DFT results

Crystal  Space group  System  Functional  Remark  Result
orthorhombic Pt2ScSi (110) surface  Cmcm  3.4 Å film  SevenNet-0 (machine-learned potential)  -  surface energy 1.45 J/m2
monoclinic Au2Pd5Zn2  C2/m  -  r²SCAN  -  density of states within about 0.2 eV of the Fermi level 0.394 states/eV per atom
rhombohedral Mg2S4TeZn3 (11-20) surface  R3m  5.9 Å film  HSE06  -  theoretical band gap 3.21 eV
trigonal NiRh2Zn3  P-3m1  -  HSE12s  -  theoretical band gap 0.00 eV
monoclinic Co2Cu8NiPt3  C2  -  r²SCAN  -  magnetic moment 0.31 μB/atom
monoclinic AgInTe3Zr  P2_1/m  -  r²SCAN  -  bulk modulus 29 GPa
monoclinic Mo3S5Se3Ti  Cm  As(Se) (site 2 of 3), 1 in 6  LDA  doubtful: it includes the strain energy of another functional's geometry  substitution energy 1.48 eV
monoclinic Mo3S3Te5W  Pm  neutral V(Mo) (site 3 of 3), 24-atom cell, from the pure elements  rVV10  -  formation energy 3.38 eV
Y4PtZn2Al  R-3m  (11-20) surface, 12.4 Å film  PBEsol  -  density of states within about 0.2 eV of the Fermi level 0.683 states/eV per atom
Co5Fe6Ni  -  (10-10)-oriented film, about 10 Å thick ({211} on the underlying cubic axes)  BEEF-vdW  -  work function 4.49 eV
cubic CGa2Ti6  Fm-3m  Si(Ga), 1 in 8  HISS  doubtful  net spin moment of the cell 12.56 μB
monoclinic CuNiZr2  P2_1/m  -  LDA  doubtful: it includes the strain energy of another functional's geometry  formation energy -0.29 eV/atom